Computed values

Compound; Case; Method; Remark; Intrinsic-atomic-orbital (IAO) charge of Si (ground state) [e]
HfO2/SiO2 on Si(001); "Si atom (bonded to 3 O at 1.61 to 1.62 Å and 1 Si at 2.31 Å; bonded to the added O; 0.2 Å into the Si from the Si/SiO2 interface at the channel's upper face) at interstitial O (charge 0; 0.8 Å into the Si from the Si/SiO2 interface at the channel's upper face) in a stack"; hybrid DFT (HSE06); one small model of the interface; 1.46
SiO2 (nitrided) on SiC (4H polytype, (11-20) plane); "Si atom (bonded to 1 H at 1.74 Å and 4 C at 1.89 to 1.97 Å; bonded to the added H; 3.7 Å into the 4H-SiC from the interface) at interstitial H (charge -1; 3.7 Å into the 4H-SiC from the interface) in a stack"; hybrid DFT (HSE06); one small model of the interface; 1.03
SiO2/Si(001) (biaxial strain: 1.5%, compressive); "Si atom (bonded to 3 O at 1.62 to 1.64 Å and 1 Si at 2.39 Å; 1.5 Å from the defect's centre; 1.3 Å into the amorphous SiO2 from the interface) at an O vacancy (charge 0; 2.7 Å into the amorphous SiO2 from the interface) in a stack"; hybrid DFT (HSE06); one small model of the interface; 1.38